## hexagonal Al$_3$CoTa$_2$ (P6$_3$/mmc), (10-10) slab, 13.2 Å thin film
DFT (PBEsol) results
specific surface energy: 2.3 J/m^2